Computed values

According to r2SCAN+rVV10, a surface O atom (bonded to 3 Hf, and to Sn of the adsorbate; 1.3 Å below the adsorbate-free surface's top heavy atom) beside the adsorbed product of the step O-H* + Sn(NMe2)4 → O-Sn(NMe2)3* + HNMe2 on hydroxylated m-HfO2(-111) slab with 2.3 singly coordinated and 2.3 bridge-bonded OH groups per nm² of surface (coverage 0.76 per nm²) (remark: the product may have lower forms) has a shortest O-Hf bond distance of 2.19 Å, a longest O-Hf bond distance of 2.26 Å and a distance from surface O to the bonded Sn atom of the adsorbate of 2.24 Å.